* Bi4As2Se3S (Cm, no. 8): PBEsol transverse speed of sound in a polycrystal 1.623 km/s, elastic Debye temperature 180.7 K
* MgCa4Te5 (Immm, no. 71): PBEsol transverse speed of sound in a polycrystal 2.378 km/s, elastic Debye temperature 252.6 K
* SnSi3GeO9 (C2): PBEsol transverse speed of sound in a polycrystal 3.720 km/s, elastic Debye temperature 544.1 K
* AuAgNi8 (P2/m, no. 10): SevenNet-0 (machine-learned potential) transverse speed of sound in a polycrystal 2.134 km/s, elastic Debye temperature 309.0 K
* CuLiSi4P6 (Cm, no. 8): PBEsol transverse speed of sound in a polycrystal 3.973 km/s, elastic Debye temperature 501.7 K
* CdSrBaP2 (Cmc21, no. 36): PBEsol transverse speed of sound in a polycrystal 2.442 km/s, elastic Debye temperature 267.1 K
* Zn3HgSe4 (Cm): Stillinger-Weber (force field) transverse speed of sound in a polycrystal 2.104 km/s, elastic Debye temperature 243.2 K
* Ca2Si3GeO10 (P-1): MACE-MPA-0+D3(BJ) (machine-learned potential) transverse speed of sound in a polycrystal 4.358 km/s, elastic Debye temperature 660.0 K
* Al2Ga4P5Sb (P3m1, no. 156): HSE06 transverse speed of sound in a polycrystal 3.550 km/s, elastic Debye temperature 420.0 K
* Zn2Cd2SeTe3 (Cm, no. 8): PBEsol transverse speed of sound in a polycrystal 1.797 km/s, elastic Debye temperature 194.4 K
* HfAgScS4 (Imma, no. 74): PBEsol transverse speed of sound in a polycrystal 2.230 km/s, elastic Debye temperature 270.3 K
* Cu4KRb3O4 (Imm2, no. 44): PBEsol transverse speed of sound in a polycrystal 1.453 km/s, elastic Debye temperature 172.2 K
* Sn3Al3Fe4Mn2 (Imm2, no. 44): MACE-MPA-0 (machine-learned potential) transverse speed of sound in a polycrystal 2.660 km/s, elastic Debye temperature 344.9 K
* ZnTlAlSe2STe (P1): PET-OMat-S (machine-learned potential) transverse speed of sound in a polycrystal 1.882 km/s, elastic Debye temperature 205.3 K
* PbHfGe2O8 (Cmmm, no. 65): r2SCAN transverse speed of sound in a polycrystal 3.537 km/s, elastic Debye temperature 524.5 K
* Rh4TiZrHf6 (I4mm, no. 107): PET-MAD-S 1.6 (machine-learned potential) transverse speed of sound in a polycrystal 1.952 km/s, elastic Debye temperature 247.1 K
* BeSiBiSb (Cc, no. 9): PET-OMAD-S (machine-learned potential) transverse speed of sound in a polycrystal 2.258 km/s, elastic Debye temperature 254.3 K
* ScAsSe3 (P21/m, no. 11): PBEsol transverse speed of sound in a polycrystal 2.059 km/s, elastic Debye temperature 237.1 K
* Cu3Pt (Pmmm, no. 47): PBEsol transverse speed of sound in a polycrystal 2.215 km/s, elastic Debye temperature 320.5 K
* CaSnSb2O8 (Cmmm): PBEsol (remark: doubtful: it relaxed to a cell whose proportions differ from the given one's by over 8%) transverse speed of sound in a polycrystal 3.627 km/s, elastic Debye temperature 519.0 K
* GaIrS (Pmn21, no. 31): HSE06 transverse speed of sound in a polycrystal 3.045 km/s, elastic Debye temperature 397.5 K
* Ba2Ca2GaSn (P-1): PET-OMAD-S (machine-learned potential) transverse speed of sound in a polycrystal 1.802 km/s, elastic Debye temperature 180.6 K
* GeSn (Pmma, no. 51): r2SCAN transverse speed of sound in a polycrystal 2.465 km/s, elastic Debye temperature 265.4 K
* Ni3AuIn8 (Pm-3m): r2SCAN transverse speed of sound in a polycrystal 1.869 km/s, elastic Debye temperature 227.9 K
* LiNa3H4 (Pm-3m, no. 221): LDA transverse speed of sound in a polycrystal 4.295 km/s, elastic Debye temperature 618.4 K
* Na2In2SeTe3 (C2): r2SCAN transverse speed of sound in a polycrystal 1.252 km/s, elastic Debye temperature 127.0 K
* NiCu5Pt2 (I4/mmm, no. 139): EAM (force field) transverse speed of sound in a polycrystal 2.029 km/s, elastic Debye temperature 299.0 K
* TaNb5C3 (Cm): PET-OMAD-S (machine-learned potential) transverse speed of sound in a polycrystal 3.405 km/s, elastic Debye temperature 472.6 K
* Mn2WSi (Ama2): MACE-MPA-0 (machine-learned potential) transverse speed of sound in a polycrystal 3.193 km/s, elastic Debye temperature 456.3 K
* Mg4Te3S (Cm, no. 8): PET-MAD-S 1.6 (machine-learned potential) transverse speed of sound in a polycrystal 1.925 km/s, elastic Debye temperature 206.1 K
* Y2RuCo3 (R-3m): PBEsol transverse speed of sound in a polycrystal 2.237 km/s, elastic Debye temperature 302.8 K
* Ce2BaSe3 (P-3m1, no. 164): PBEsol transverse speed of sound in a polycrystal 2.291 km/s, elastic Debye temperature 250.0 K